Simulation summary

HSE06 on r²SCAN geometries predicts that a Zn atom (bonded to 4 O; 3.12 Å from the defect) at an O vacancy (charge 0; the missing O was bonded to 2 In and 2 Zn; nearest metals In at 1.6 Å, In at 1.9 Å, Zn at 2.4 Å, Zn at 3.1 Å and Ga at 3.6 Å) in reduced-density amorphous InGaZnO4 (ρ = 5.53 g cm⁻³) (remark: such values missed their lab check; a learned potential made the glass; the sign means little, as η is near 1) has an electric quadrupole interaction constant C_Q(⁶⁷Zn) of -26.5 MHz.